First-principles data

Compound & Space group & Case & Theory & Remark & Result \\
\hline
trigonal Ga$_2$PSb & P3m1, No. 156 & - & PET-OMat-S (machine-learned potential) & - & minimum optical phonon frequency ω$_{min}$ at the Γ point (imaginary modes negative) 51.46 1/cm \\
SnGe5Si2 & Cm & - & GGA-PBEsol & - & DOS near E$_F$ (about ±0.2 eV) 0.021 states/eV per atom \\
trigonal CdZn$_5$O$_6$ & P3m1, No. 156 & (0001) in-plane biaxial strain of -0.5% & MACE-MPA-0 (machine-learned potential) & - & strain energy E$_s$ 0.370 meV/atom; half-trace of the in-plane stress tensor (compression negative) -0.911 GPa \\
GeTe (germanium telluride) & - & 2D sheet & MACE-MPA-0 (machine-learned potential) & doubtful: it relaxed to a cell whose proportions differ from the given one's by over 8% & minimum optical phonon frequency ω$_{min}$ at the Γ point (imaginary modes negative) 53.98 1/cm \\